Calculated properties

r²SCAN+U run on tetragonal Ba24RuV7O40 (space group No. 119) finished: formation energy from the elements = -2.9 eV per atom